First-principles data

GGA-PBEsol gives HfWN2 (P-6, No. 174) a volume per atom of 11.4 Å^3/atom.